DFT results

Q: What does HSE give for the complex formed by a C dopant on an O site and a Zr dopant on a Hf site in o-HfO2 (Pca21) (charge +1, spin 1/2, on the O site with 4 Hf at a mean 2.18 Å, about C1 symmetry, nucleus: O with 1 C at 1.43 Å, 3 Hf at 2.13 to 2.74 Å and 1 Zr at 2.18 Å, 1.43 Å from the atom with the most spin) (remark: the electron may be partly the host's own)?
A: The net p spin on the atom (in its PAW sphere) is 0.076 electrons.

Q: What does HSE give for the complex formed by a Sr dopant on a Hf site and a vacant O site in ordered Hf0.5Zr0.5O2 (Pc) (polar orthorhombic phase, Hf and Zr in alternate (001) planes, charge +1, spin 1/2, on the O site with 2 Hf and 1 Zr at a mean 2.11 Å, about C1 symmetry, nucleus: O with 2 Zr at 2.07 to 2.09 Å, 1 O at 2.20 Å, 1 Sr at 2.65 Å and 1 Hf at 2.83 Å, with the most spin) (remark: this charge is never the stable one)?
A: The net p spin on the atom (in its PAW sphere) is 0.412 electrons.